Calculated properties

Ba$_3$GeO$_5$ in P$\bar{4}$3m, no. 215 by TM => mean atomic volume 19.1 Å³ per atom
hafnium tin oxide (HfSnO$_4$) in P$\bar{4}$2$_1$m, no. 113 by DFT (r2SCAN) => mean atomic volume 12.4 Å³ per atom
N2H8AtCl in F-43m by PBEsol+SOC => mean atomic volume 11.7 Å³ per atom
Ba2SrIn2AsP3 in Cm by SOGGA => mean atomic volume 27.2 Å³ per atom